Computed values

Task: estimate the PET-MAD-S 1.6 (machine-learned potential) result for SrMgAl4 (P6/mmm) (-2% uniaxial strain along [11-20]).
Answer: elastic strain energy 2.161 meV atom⁻¹ and axial stress under uniaxial loading (tensile positive) -1.550 GPa

Task: estimate the PBEsol result for Ag2O3 (Fdd2) (+3% uniaxial strain along [001]).
Answer: elastic strain energy 1.144 meV atom⁻¹ and axial stress under uniaxial loading (tensile positive) 0.984 GPa

Task: estimate the PBEsol result for Ba2CuO2F (R-3m, no. 166) (biaxially strained by +1% in the (0001) plane).
Answer: elastic strain energy 0.975 meV atom⁻¹ and average in-plane stress (tensile positive) 0.732 GPa

Q: What does MEAM (force field) give for V2Ni (Fmmm) (+2% biaxial strain in the (010) plane) (remark: doubtful: it relaxed to a cell whose proportions differ from the given one's by over 8%)?
A: The elastic strain energy is 11.07 meV atom⁻¹ and the average in-plane stress (tensile positive) is 6.617 GPa.

Task: estimate the optB88-vdW result for LiAuH2 (R-3m, no. 166) (ε_[0001] = -3%, uniaxial).
Answer: elastic strain energy 2.718 meV atom⁻¹ and axial stress under uniaxial loading (tensile positive) -2.838 GPa

Q: What does MACE-MPA-0 (machine-learned potential) give for FeB-type hafnium monosilicide (Pnma, no. 62) (biaxially strained by +1.5% in the (100) plane)?
A: The elastic strain energy is 6.896 meV atom⁻¹ and the average in-plane stress (tensile positive) is 4.189 GPa.

Task: estimate the r2SCAN result for InGa3N4 (P-43m) (-1% uniaxial strain along [110]).
Answer: elastic strain energy 1.029 meV atom⁻¹ and axial stress under uniaxial loading (tensile positive) -2.495 GPa

Q: What does PET-OMAD-S (machine-learned potential) give for ZrSi2C3 (Imm2, no. 44) (ε_[010] = +3%, uniaxial)?
A: The elastic strain energy is 5.856 meV atom⁻¹ and the axial stress under uniaxial loading (tensile positive) is 4.950 GPa.